Crystal; Symmetry; System; Theory; Remark; Result
the gas-phase dissociative electron attachment e⁻ + Ni(O)H → NiO + H⁻; -; -; ωB97M-V//ωB97X-D3(BJ); "not checked against measurements; a ground state's spin is unsure"; thermodynamic threshold energy at 0 K 1.41 eV
neutral Fe atom interacting with a neutral I atom in vacuum; -; most stable electronic state found, E = 0 for the dissociated atoms; scalar-relativistic CCSD(T); not checked against measurements; "interaction energy at a separation of 0.5 Å 2104.0 eV; interaction energy at a separation of 0.6 Å 1131.0 eV; interaction energy at a separation of 0.7 Å 661.0 eV; interaction energy at a separation of 0.8 Å 410.8 eV; interaction energy at a separation of 0.9 Å 262.7 eV; interaction energy at a separation of 1 Å 167.0 eV"
2H-WS2; -; Rh replacing W (RhW); DD-RSH-CAM; -; "nearest-neighbour Rh–S distance, charge state -2 2.28 Å; Rh off-site displacement, q = -2 0.61 Å"
bare Ru(0001) slab; -; "surface Ru atom (bonded to 9 Ru, and to Ga of the adsorbate; level with the adsorbate-free surface's top heavy atom; one of 3 alike) beside reacted GaEt3 (split into C2H5Ga (on Ru) and 2 × C2H5 (on Ru)), surface coverage 0.99 nm⁻²"; r²SCAN ΔSCF on r²SCAN+rVV10 geometries; "its lab check passed, but had no case like this; other products may be lower"; "Ru 3d5/2 core-level binding energy relative to E_F (calibrated against one experimental peak) 279.61 eV; ruthenium 3d5/2 core-electron binding energy shift (ΔCEBE) from the same level in the substrate -0.39 eV; ΔBE_initial(Ru 3d5/2) vs. substrate peak -0.35 eV; core-hole screening contribution to the Ru 3d5/2 BE shift relative to the substrate signal -0.04 eV"
Ge substituting for Mo in free-standing monolayer 2H-MoSe2; -; -; dielectric-dependent range-separated hybrid r²SCAN; such values missed their lab check; "(2−/1−) CTL above the VBM 2.11 eV; (2−/1−) CTL below the CBM 0.33 eV; ε(-1/-2) − E_vac -3.88 eV"
the gas-phase dissociative ionization e⁻ + GeHMeCl → GeHCl + CH3⁺ + 2 e⁻; -; -; r²SCAN-D4//ωB97X-D3(BJ); not checked against measurements; thermodynamic threshold energy at 0 K 11.92 eV
initially bare cubic TaN(100), after adsorbing 10.4 Cl per nm²; -; removal of one surface atom as TaCl5(g), 0.77 nm² cell; RPBE//r²SCAN+rVV10; "not checked against measurements; a rebuilt layer, which a real surface needn't reach; an upper bound; r2SCAN+rVV10's magnetism here may be an artefact; the slab may be too thin; the starting surface has a lower form"; removal energy at the easiest site found, with any ligands taken from the surface 0.29 eV
reaction SiO* → O* + Si* on Si-terminated MnP-type RhSi(011) (axes b < a < c); -; -; rev-vdW-DF2; this method missed its lab check; "forward barrier E_a,fwd, referenced to the adsorbed reactant 1.27 eV; transition-state energy relative to the gas-phase reactant -1.72 eV"
O2/IrSi(011), Si-terminated, axes b < a < c; -; -; optB88-vdW//rev-vdW-DF2; "the same calculation in rev-vdW-DF2 missed its lab check on binding energies; some starts fell apart, so it may be short-lived"; "ΔG_ads (harmonic approximation, 200 °C, 10 Pa) -1.15 eV; ΔG_ads (harmonic approximation, 300 °C, 10 Pa) -0.91 eV; ΔG_ads (harmonic approximation, 400 °C, 10 Pa) -0.66 eV"
InGaZnO4 (space group R3m) doped with 3.1×10²¹ cm⁻³ Sb on 25% of the Zn sites; -; crystal with Ga and Zn in separate layers, periodic array of neutral dopants, at the undoped r2SCAN lattice, site symmetry m; r2SCAN; not checked against measurements; "eigenstrain along the c axis 2.440 %; fractional change in lattice spacing normal to c if the supercell were relaxed 0.866 %; relative change in lattice parameter per unit dopant concentration 4.54 Å³; calculated ΔE_g from dopant-induced strain only -0.188 eV"
cluster of 5 Rh atoms on the bare TaC(100) surface; -; lowest-energy geometry found, no chemical reaction with the support; RPBE; "the same calculation in r2SCAN+rVV10 missed its lab check; a larger cell may hold a lower, longer shape"; "energy gain per atom on clustering of isolated adatoms (positive if clustering is favorable) 0.36 eV; energy to remove one atom from the cluster as an isolated adatom 0.46 eV; formation energy per atom with respect to bulk metal 0.39 eV; E_b = (E_slab + n E_atom − E_cluster/slab)/n 4.59 eV; E_frag (3 + 2 atoms, fragments adsorbed) 0.39 eV"
2H-MoSe2 (space group P63/mmc) doped with 2.0×10²¹ cm⁻³ arsenic occupying 6.25% of the selenium sites; -; layered bulk, neutral dopants in a periodic supercell, undoped r2SCAN+rVV10 lattice parameters, without SOC; r²SCAN on r²SCAN+rVV10 geometries; not checked against measurements; "energy of the VBM above the Fermi level for the undoped host at the same hole concentration, assuming rigid bands 0.466 eV; density of states at E_F with the host bands unperturbed and E_F shifted to give the same hole concentration 1.3e+22 per eV per cm³"
symmetric [1-100] tilt GB on the (22-45) plane in hcp Zr; -; -; PBEsol; "not checked against measurements; the work of separation may be too high; may not be converged; may depend on the cell's size; the boundary is a wide layer"; separation energy 3.26 J/m^2
the reaction Nb(N(CH3)2)* → Nb(CH3NCH2)* + H* on Si-terminated NbSi2(10-12); -; -; rev-vdW-DF2; "this method missed its lab check; the barrier may be too low, as DFT didn't follow the whole path"; forward barrier E_a,fwd, referenced to the adsorbed reactant 1.00 eV
zinc-blende InP; F-43m; interstitial Pd; G0W0 from r²SCAN + r²SCAN+rVV10 relaxation energies; "a lower state may be missing; less sure for a partly filled d or f shell; not converged with the cell's size; not checked against measurements"; (0/1+) CTL above the VBM 0.17 eV
solid Ga(acac)3; -; molecular crystal, space group P21/c, 4 formula units per primitive cell, hypothetical packing copied from the Al analogue; PBE0-D4//rev-vdW-DF2; the same calculation in rev-vdW-DF2 missed its lab check on differences between like compounds; "static sublimation energy without vibrational contributions 131.8 kJ/mol; ΔH_subl at T = 298 K 126.7 kJ/mol; D4 vdW part of the vibrationless sublimation energy 139.5 kJ/mol"